DFT results

Ag2 Ba2 Pt1 (C2/m)
functional: DFT-r2SCAN
electronic density of states N(E_F) with SO coupling: 0.44 per eV per atom

Ca2 Ir1 N1 Zn1 (P4/mmm)
functional: DFT-r2SCAN
electronic density of states N(E_F) with SO coupling: 0.25 per eV per atom
spin-orbit-corrected cohesive energy E_coh: 3.98 eV per atom

Bi3 Ca4 F2 Sr2 (I4/mmm)
functional: r²SCAN+rVV10
electronic density of states N(E_F) with SO coupling: 0.50 per eV per atom

Ir2 Nb1 Sr1 Zr1 (I4̄m2)
functional: DFT-r2SCAN
electronic density of states N(E_F) with SO coupling: 0.54 per eV per atom

Al5 Hf1 Ti2 (I4/mmm)
functional: DFT-r2SCAN
electronic density of states N(E_F) with SO coupling: 0.53 per eV per atom
spin-orbit-corrected cohesive energy E_coh: 4.62 eV per atom

Ta5GaB2 (I4/mcm)
functional: DFT-r2SCAN
electronic density of states N(E_F) with SO coupling: 0.42 per eV per atom

Mo2 W1 (P3̄m1)
functional: DFT-r2SCAN
electronic density of states N(E_F) with SO coupling: 0.48 per eV per atom

Ir1 La4 P1 S2 (P2/m)
functional: r²SCAN+rVV10
electronic density of states N(E_F) with SO coupling: 0.72 per eV per atom
spin-orbit-corrected cohesive energy E_coh: 5.97 eV per atom

Fe6 Ga6 U1 (Immm)
functional: DFT-r2SCAN
electronic density of states N(E_F) with SO coupling: 0.64 per eV per atom

Au7 Cu1 Ga2 Sb2 (I4/mmm)
functional: DFT-r2SCAN
electronic density of states N(E_F) with SO coupling: 0.33 per eV per atom

Mg4 Pd1 Sb1 (C2/c)
functional: DFT-r2SCAN
electronic density of states N(E_F) with SO coupling: 0.27 per eV per atom

Cu3 In1 Sn4 Sr2 (P4̄m2)
functional: DFT-r2SCAN
electronic density of states N(E_F) with SO coupling: 0.29 per eV per atom

Ag1 Cu1 Ir1 (P4/nmm)
functional: DFT-r2SCAN
electronic density of states N(E_F) with SO coupling: 0.39 per eV per atom

Ge2 Sn1 Te3 Y6 (C2/m)
functional: r²SCAN+rVV10
electronic density of states N(E_F) with SO coupling: 0.13 per eV per atom

Sr2Au3Sb (Fmmm)
functional: DFT-r2SCAN
electronic density of states N(E_F) with SO coupling: 0.34 per eV per atom

B2 Np1 Rh1 Ru2 (Cmmm)
functional: DFT-r2SCAN
electronic density of states N(E_F) with SO coupling: 0.52 per eV per atom